First-principles data

crystal; symmetry; method; nearest neighbours (Cu–O) [Å]; nearest neighbours (Mn–O) [Å]; nearest neighbours (Pd–O) [Å]
CuMnPdO4; #74; r2SCAN+U; 1.96; 1.97; 2.04